crystal & method & remark & result \\
\hline
MgAs$_4$(100) (P4$_1$2$_1$2) grown on BiAlO$_3$(11$\bar{2}$0) (R3c) & r2SCAN+rVV10 with HSE06 band edges & - & valence band offset (MgAs$_4$ relative to BiAlO$_3$) 2.19 eV; conduction band offset (MgAs$_4$ relative to BiAlO$_3$) 0.03 eV \\
Bi$_2$OS$_2$(001) (P4/nmm) grown on HfSe$_3$(001) (P2$_1$/m) & r2SCAN+rVV10 with HSE06 band edges & - & valence band offset (Bi$_2$OS$_2$ relative to HfSe$_3$) 0.35 eV; conduction band offset (Bi$_2$OS$_2$ relative to HfSe$_3$) 0.21 eV \\
Sr$_3$BiN(110) (Pm$\bar{3}$m) grown on ZrSe$_3$(001) (P2$_1$/m) & r2SCAN+rVV10 with HSE06 band edges & this method missed its lab check & valence band offset (Sr$_3$BiN relative to ZrSe$_3$) 0.74 eV; conduction band offset (Sr$_3$BiN relative to ZrSe$_3$) 0.38 eV \\
FeSe$_2$(010) (Pnnm) grown on ZnCO$_3$(10$\bar{1}$4) (R$\bar{3}$c) & r2SCAN+rVV10 with HSE06 band edges & - & valence band offset (FeSe$_2$ relative to ZnCO$_3$) 2.83 eV; conduction band offset (FeSe$_2$ relative to ZnCO$_3$) -1.46 eV \\
ZnAs(010) (Pbca) grown on Si$_3$N$_4$(10$\bar{1}$0) (P6$_3$/m) & r2SCAN+rVV10 with HSE06 band edges & - & valence band offset (ZnAs relative to Si$_3$N$_4$) 2.26 eV; conduction band offset (ZnAs relative to Si$_3$N$_4$) -2.61 eV \\
BaBr$_2$(001) (Pnma) grown on GeO$_2$(10$\bar{1}$0) (P3$_1$21) & r2SCAN+rVV10 with HSE06 band edges & - & valence band offset (BaBr$_2$ relative to GeO$_2$) 2.22 eV; conduction band offset (BaBr$_2$ relative to GeO$_2$) 1.98 eV \\
F-43m AlSb(110) on Pm-3m Sr3BiN(110) & r2SCAN+rVV10 with HSE06 band edges & this method missed its lab check & valence band offset (AlSb relative to Sr$_3$BiN) -0.56 eV \\
CuCl(100) (F$\bar{4}$3m) grown on ZnGeP$_2$(100) (I$\bar{4}$2d), coincidence cell 2 & r2SCAN+rVV10 & this method missed its lab check & valence band offset (CuCl relative to ZnGeP$_2$) 0.41 eV; conduction band offset (CuCl relative to ZnGeP$_2$) -0.09 eV \\
InSb(100) (F$\bar{4}$3m) grown on ZnSnSb$_2$(100) (I$\bar{4}$2d), coincidence cell 3 & r2SCAN+rVV10 & not checked against measurements & valence band offset (InSb relative to ZnSnSb$_2$) -0.14 eV; conduction band offset (InSb relative to ZnSnSb$_2$) -0.31 eV \\
FeSe$_2$(001) (Pnnm) grown on BaPdS$_2$(110) (Cmcm) & r2SCAN+rVV10 with HSE06 band edges & - & valence band offset (FeSe$_2$ relative to BaPdS$_2$) 0.34 eV; conduction band offset (FeSe$_2$ relative to BaPdS$_2$) 0.69 eV \\
SiSe$_2$(100) (Ibam) grown on Bi$_2$Te$_3$(0001) (R$\bar{3}$m) & r2SCAN+rVV10 with HSE06 band edges & - & valence band offset (SiSe$_2$ relative to Bi$_2$Te$_3$) -0.97 eV; conduction band offset (SiSe$_2$ relative to Bi$_2$Te$_3$) 1.60 eV \\
FeSe$_2$(101) (Pnnm) grown on AlP(110) (F$\bar{4}$3m) & r2SCAN+rVV10 with HSE06 band edges & - & valence band offset (FeSe$_2$ relative to AlP) 0.66 eV; conduction band offset (FeSe$_2$ relative to AlP) -0.06 eV \\
InAs(100) (F$\bar{4}$3m) grown on ZnTe(100) (F$\bar{4}$3m), coincidence cell 2 & r2SCAN+rVV10 with HSE06 band edges & - & valence band offset (InAs relative to ZnTe) -0.12 eV \\
Cu$_2$CdSiTe$_4$(110) (I$\bar{4}$2m) grown on GeTe(11$\bar{2}$0) (R3m) & r2SCAN+rVV10 with HSE06 band edges & this method missed its lab check & valence band offset (Cu$_2$CdSiTe$_4$ relative to GeTe) -0.68 eV; conduction band offset (Cu$_2$CdSiTe$_4$ relative to GeTe) -0.14 eV \\
Sb$_2$TeSe$_2$(0001) (R3m) grown on CuAlTe$_2$(110) (I$\bar{4}$2d) & r2SCAN+rVV10 with HSE06 band edges & this method missed its lab check & valence band offset (Sb$_2$TeSe$_2$ relative to CuAlTe$_2$) -0.12 eV \\
CuGaS$_2$(110) (I$\bar{4}$2d) grown on GeTe(11$\bar{2}$0) (R3m) & r2SCAN+rVV10 with HSE06 band edges & this method missed its lab check & valence band offset (CuGaS$_2$ relative to GeTe) -0.95 eV \\